Calculated properties

We ran ωB97M-V/C-PCM//B3LYP-D4 on the aqueous reaction of HF2⁻ and NH4⁺ with Si(NHSiH3)(NH2)2-NHSiH3 (a model cluster for Si3N4) that breaks the Si–N bond (associative reaction path, 1 M etchant as a preformed complex, 3 added explicit waters) (remark: this method missed its lab check; in ωB97M-V/SMD it lies below a neighboring minimum, so is no barrier from that side) and found that its Gibbs free energy change at 25 °C from the separated reactants to transition state 4 (H-transfer step) is -11.0 kJ/mol.
We ran ωB97M-V/C-PCM//B3LYP-D4 on the aqueous cleavage of the Si-O bond of SiF3-OGa(OH)2(H2O) (a cluster model of a silicate of Ga) by HF (3 further explicit waters, etchant at 1 mol/L, associative path) (remark: this method missed its lab check; in ωB97M-V/SMD it lies below a neighboring minimum, so is no barrier from that side; includes the metal's uptake of water; the metal may hold too few waters; forms with a further bridge, which can be much lower, were left out) and found that its Gibbs free energy change at 25 °C from the separated reactants to transition state 4 (H-transfer step) is -30.6 kJ/mol.